Simulation summary

CaGeP2 (space group P3m1) | PET-OMat-S (machine-learned potential) | softest optical mode frequency at q = 0 (negative if unstable) 49.98 cm⁻¹
VSe2, 2D sheet, using the VS2 cell parameters | LDA | mean nearest-neighbour distance 2.415 Å | z_max − z_min of the atomic positions 3.258 Å | mean bond length between the Se site and its 3 nearest neighbours 2.415 Å